Computed values

In3BN4 [#215]; r²SCAN; volume 12.5 Å³/atom
Nb3VC2Si2 [Pm]; r²SCAN; volume 13.4 Å³/atom
BaHBrCl [Pm]; r2SCAN+D4; static permittivity 7.9
Sc2BiS4 (scandium bismuth sulfide) [#12]; rev-vdW-DF2; calculated band gap 0.00 eV